DFT results

GFN1-xTB (tight binding) gives 1T-PtSe2 (space group P-3m1) (under -1.5% of biaxial strain in the (0001) plane) a density of states within about 0.4 eV of the Fermi energy of 0.433 states/eV per atom.